Simulation summary

Q: What does r²SCAN give for Ta3WMo (P-1)?
A: The stiffness matrix element C45 is 3.0 GPa, the stiffness matrix element C46 is -0.4 GPa and the stiffness matrix element C56 is -2.3 GPa.

Task: estimate the r²SCAN result for LiAc4CuO8 (Cmmm).
Answer: average QTAIM charge of Li 0.92 e, average QTAIM charge of Cu 1.14 e, average QTAIM charge of Ac 2.23 e and average QTAIM charge of O -1.37 e

Q: What does r2SCAN+rVV10 give for Sr8GeBi5 (I-4)?
A: The nearest-neighbour Sr–Bi distance is 3.35 Å and the nearest-neighbour Sr–Ge distance is 3.36 Å.

Q: What does r²SCAN give for Zr2PdZn2 (P4/mbm)?
A: The worst-axis resistivity scaling figure of merit ρ0 × λ is 30.1 ×10⁻¹⁶ Ω m².